Computed values

DFT (PBEsol) run on CaRh2Ge2 (space group I4/mmm), neutral Ca vacancy, 25 atoms per supercell, pure elements as reference finished: formation enthalpy = 3.3 eV
HSE06 hybrid DFT run on Nb2V3Al (space group R-3m), neutral Nb vacancy, 24 atoms per supercell, pure elements as reference (remark: doubtful: it includes the strain energy of another functional's geometry) finished: formation enthalpy = 4.3 eV